We ran a learned potential, at 300 K with vibrations, on a structure that the potential relaxed and DFT didn't on zinc tetraborate (ZnB4O7) (Cmcm, no. 63) and found that its volume at 300 K with vibrations by a learned potential is 7.55 Å³ per atom.
When Heusler ScAu2Al is calculated with a learned potential, at 300 K with vibrations, on a structure that the potential relaxed and DFT didn't, the volume at 300 K with vibrations by a learned potential is 17.40 Å³ per atom.
We ran a learned potential, at 300 K with vibrations, on a structure that the potential relaxed and DFT didn't on Mn2FeNbO6 (R3, no. 146) and found that its volume at 300 K with vibrations by a learned potential is 11.12 Å³ per atom.
We ran a learned potential, at 300 K with vibrations, on a structure that the potential relaxed and DFT didn't on TaWB2 (Amm2) and found that its volume at 300 K with vibrations by a learned potential is 10.79 Å³ per atom.